| Crystal | Space group | System | Theory | Result |
|---|---|---|---|---|
| intermetallic NiCu2Zn3 | P4/mmm | - | DFT-r2SCAN | cell parameter a 2.665 Å; unit cell dimension c 10.33 Å; D_calc 8.645 g/cm³; average distance from each atom to its closest neighbor 2.537 Å; minimum nearest-neighbour distance 2.494 Å |
| Ga3AlSeTe5 | Cm | - | DFT-HSE06 | cell parameter a 13.82 Å; b-axis lattice constant 4.170 Å; unit cell dimension c 12.17 Å; D_calc 5.024 g/cm³; average distance from each atom to its closest neighbor 2.536 Å; β (conventional cell) 116.0 degrees |
| ordered Sr0.75Ca0.25Al2 | Cm | - | DFT-r2SCAN | cell parameter a 10.02 Å; b-axis lattice constant 5.783 Å; unit cell dimension c 10.06 Å |
| ordered AlP0.4Sb0.6 | I-4m2 | - | DFT-r2SCAN | cell parameter a 4.166 Å; unit cell dimension c 29.47 Å; D_calc 3.649 g/cm³; average distance from each atom to its closest neighbor 2.518 Å; minimum nearest-neighbour distance 2.445 Å |
| beta-GaN | - | copper replacing gallium, substituted fraction x = 1/16 | DFT-r2SCAN | cell parameter a 4.498 Å; average bond length at the dopant site (4 nearest neighbors) 1.980 Å; volumetric strain based on volume per atom 0.025 % |
| intermetallic MnNi6Zn | P4/mmm | - | DFT-r2SCAN | cell parameter a 5.021 Å; unit cell dimension c 3.515 Å |
| tantalum rhodium phosphide TaRhP | Pnma | sulfur replacing phosphorus, substituted fraction x = 1/8 | DFT-r2SCAN | cell parameter a 6.274 Å; b-axis lattice constant 3.752 Å; unit cell dimension c 7.209 Å; average bond length at the dopant site (9 nearest neighbors) 2.596 Å; volumetric strain based on volume per atom 0.557 % |
| platinum palladium silicide Pt2PdSi4 | R-3m | - | DFT-r2SCAN | cell parameter a 3.855 Å; unit cell dimension c 25.96 Å |
| In3Ga3P4Sb2 | Pmm2 | sulfur replacing phosphorus (site 4 of 4), substituted fraction x = 1/8 | DFT-r2SCAN | cell parameter a 4.183 Å; b-axis lattice constant 4.228 Å; unit cell dimension c 17.63 Å; average bond length at the dopant site (4 nearest neighbors) 2.567 Å; volumetric strain based on volume per atom 1.140 % |
| ZrSnSSe3 | Pm | - | HSE06+D3 | cell parameter a 9.017 Å; b-axis lattice constant 3.749 Å; unit cell dimension c 9.176 Å; D_calc 5.131 g/cm³; average distance from each atom to its closest neighbor 2.614 Å; β (conventional cell) 92.19 degrees |
| titanium molybdenum gallium carbide TiMo2GaC2 | P63/mmc | - | DFT-r2SCAN | cell parameter a 2.996 Å; unit cell dimension c 18.56 Å |
| silver lead tin chloride Ag2PbSnCl6 | R3 | - | DFT-PBEsol | cell parameter a 7.111 Å; unit cell dimension c 18.28 Å |